Simulation summary

## B on Si's site near the interface of SiO2 on the polar faces of 4H-SiC, 1.5 Å into the 4H-SiC from interface 2, the C face, (000-1), of 4H-SiC against SiO2, at a site bonded to 4 C
hybrid DFT (HSE06) results
remark: one site in one model
M_tot (spin) for charge state +1: 0.00 μB
shortest interatomic distance from the B atom to a bonded neighbour, C, charge state +1: 1.616 Å
IAO charge of the B atom, charge state +1: 0.18 e

## interstitial W atom in a-SiOₓ (x = 1.5), charge state q = +1, arithmetic mean over cells
DFT (r2SCAN) results
remark: the glass is a bond-switching model
M_tot at the migration IS: 2 μB
shortest interatomic distance to W in the initial state of migration: 2.09 Å
E_strain(IS) of the amorphous host, migration: 5.06 eV

## interstitial H near the interface of HfO2/SiO2 on Si(001), in amorphous SiO2, 1.4 Å from interface 1 (SiO2 on the top Si(001) surface), bonded to 2 Si for q = +1 and 1 Si for q = -1
hybrid DFT (HSE06) results
remark: one site in one model; its rebonding leaves an atom further out short of a bond
M_tot (spin) for charge state 0: 1 μB
shortest interatomic distance from the H atom to a bonded neighbour, Si, charge state 0: 1.488 Å
IAO charge of the H atom, charge state 0: -0.16 e
Hirshfeld spin population of the most spin-polarized atom, Si, charge state 0: 0.50 μB

## indium dangling bond with two As neighbours and one O neighbour plus an added H atom, near an Al2O3/InAs(001) (In-terminated) interface, 0.5 Å inside InAs from interface 2, where its bottom cation-terminated (001) surface meets Al2O3
hybrid DFT (HSE06) results
remark: one site in one model
M_tot (spin) for charge state 0: 0.00 μB